DFT results

| crystal | symmetry | system | functional | remark | result | experiment |
|---|---|---|---|---|---|---|
| monoclinic cobalt monogermanide (100) | - | 11.4 Å thick layer | PBEsol | - | density of states N(E) averaged over approximately E$_{F}$ ± 0.2 eV 0.727 states/eV per atom | - |
| Pt$_{3}$Cu (110) | No. 47 | 6.8 Å thick layer | PBE | - | vacuum work function 5.57 eV | - |
| MnNiCl$_{2}$I$_{2}$ | No. 8 | freestanding sheet, 2L | LDA | doubtful | vacuum work function 5.06 eV | - |
| α-tungsten(VI) oxide | No. 130 | - | HSE06 | - | theoretical band gap 1.86 eV | WO3 (phase not stated): band gap 2.8 eV (orthorhombic) |